Benchmark for zinc-blende GaN (F-43m)

Hole mobility at 300 K
- calculated, PBEsol on HSE06 bands + spin-orbit coupling: 92.67 cm²/(V s)
- experiment: 40 cm²/(V s) (zincblende, 8e+16 carriers per cm³, p-type, highest measured)
- experiment: 350 cm²/(V s) (zincblende, 300 K)

Density
- calculated, LDA: 6.266 g/cm³
- calculated, r²SCAN: 6.11 g/cm³
- calculated, PBE+D3(BJ): 6.029 g/cm³
- calculated, GGA-PBE: 5.907 g/cm³
- calculated, GGA-PBEsol: 6.117 g/cm³
- calculated, r2SCAN+rVV10: 6.15 g/cm³
- calculated, HSE: 6.11 g/cm³
- calculated, rVV10: 5.786 g/cm³
- calculated, r2SCANh: 6.16 g/cm³
- calculated, rev-vdW-DF2: 6.002 g/cm³
- calculated, HSE06+D3: 6.25 g/cm³
- experiment: 6.095 g/cm³ (zincblende)
- experiment: 6.08 g/cm³ (zincblende)

Electronic dielectric constant
- calculated, PBEsol+D3(BJ): 5.908
- calculated, PW91: 6.154
- calculated, GGA-PBE: 6.134
- calculated, PBE+D3(BJ): 6.106
- calculated, PBEsol+D3(BJ)-ATM: 5.923
- calculated, r2SCAN+D3(BJ)-ATM: 5.505
- calculated, HSE: 5.18
- calculated, PBE+D2: 6.165
- calculated, LDA: 5.891
- calculated, PBE+D3(BJ)-ATM: 6.022
- calculated, r2SCAN shifted to the HSE06 gap: 5
- calculated, PBE+D3: 5.981
- calculated, r²SCAN: 5.502
- calculated, GGA-PBEsol: 5.963
- experiment: 5.35 (zinc blende, single crystal, 300 K)
- experiment: 5.3 (zincblende, 300 K)